Simulation summary

Crystal  Symmetry  Method  Remark  Bulk modulus B0 [GPa]
F3INV  P-1, triclinic  r²SCAN+D3(BJ)  -  16
Sc2SeSn  R-3m, rhombohedral  MACE-MPA-0 (machine-learned potential)  -  69
CaCuN  P42/mmc  MACE-MPA-0 (machine-learned potential)  -  82
Cd6Te7Zn  R3m, rhombohedral  Stillinger-Weber (force field)  -  44
GaMgRhTi  F-43m, cubic  GGA-PBEsol  -  143
Cu4Pd  I4/m, tetragonal  MEAM (force field)  -  156
Al3Cu2Ni  Imma, orthorhombic  r2SCAN meta-GGA  -  125
Mg3Si2Sr3Zn  P-62m, hexagonal  GGA-PBEsol  -  42
Y2AlInI8  P-1  DFT-LDA  -  15
Co3Cu  P4/mmm, tetragonal  HSE06 hybrid DFT  doubtful: the run may have ended in a false, metastable or unconverged electronic or spin state  150
NiRuW2  Pmm2, orthorhombic  HSE06 hybrid DFT  -  312
CoMo2Ta3  P4/mmm, tetragonal  PET-OMat-S (machine-learned potential)  -  214
TaPt  R-3m  PET-OMat-S (machine-learned potential)  -  213
Ca3Se2Te  P-3m1, trigonal  DFT-LDA  -  53
Cd6S3Se2Te  P3m1, trigonal  Stillinger-Weber (force field)  -  55
In3IrLa  I4mm, tetragonal  HSE06 hybrid DFT  -  78